{"formula": "cubic MgZn7Se8", "sg": "F-43m", "case": "H_Se, ordered-alloy host, Wyckoff position 16e, coordinated by 3 Zn and 1 Mg (mean bond length 2.47 Å)", "xc": "HSE06", "remark": "the host's gap may be too narrow; this method missed its lab check", "transition level above valence band (+1/-1) [eV]": 2.11, "transition level below conduction band (+1/-1) [eV]": 0.39}
{"formula": "Ta2O5 (amorphous)", "case": "one triplet O2 molecule, at one cell's bottleneck, in a ring of 6 Ta and 6 O atoms, centred 1.72 Å from the nearest atom of the undisturbed glass, closest contact O to O 2.51 Å", "xc": "r2SCAN+rVV10", "remark": "not checked against measurements; a learned potential made the glass; the search can miss sites where the gas takes an electron or reacts", "barrier to permeation (highest point of the easiest path through the glass, relative to the free gas) [eV]": 0.75, "barrier to diffusion (highest point of the easiest path through the glass, relative to the lowest site) [eV]": 0.96, "zero-point correction to the barrier to permeation [eV]": 0.05}